Simulation summary

| Formula | Case | Method | Remark | lg(r_net / s⁻¹) per site, competing pathways excluded, T = 150 °C | lg(r_net / s⁻¹) per site, competing pathways excluded, T = 250 °C | lg(r_net / s⁻¹) per site, competing pathways excluded, T = 350 °C |
|---|---|---|---|---|---|---|
| amorphous SiO2 with 4.1 OH per nm² | reaction O-[C4H12NSi]* + Ru(EtCp)(dmpd) → O-Ru(EtCp)* + [C4H12NSi]dmpd (Ru(EtCp)(dmpd) = (2,4-dimethylpentadienyl)(ethylcyclopentadienyl)ruthenium) at a full inhibitor layer of bis(dimethylamino)dimethylsilane (bound by SiMe2(NMe2)2 + H* → SiC4H12N* + C2H7N; 2.1 per nm²), less one molecule per cell,, 1.45 nm² cell, gas at 10 Pa | transition-state theory on r2SCAN+rVV10 | not checked against measurements; from a constrained structure, not a true saddle; one patch of a glass that a learned potential made; the final products' energy is unknown; the reference layer relaxed to a lower form; the slab has a lower form; with estimated vibrations | -35.5 | -29.0 | -24.6 |